Calculated properties

Within DFT (PBEsol), HfCr5Ga2 [P-4m2] is found to have a lowest zone-centre optic mode frequency (negative when imaginary) of 119.4 1/cm.

Within PET-OMAD-S (machine-learned potential), KLiCdSe2 [I-4m2] is found to have a single-crystal elastic constant C44 of 3.88 GPa and a Poisson's ratio (Voigt–Reuss–Hill average) of 0.318.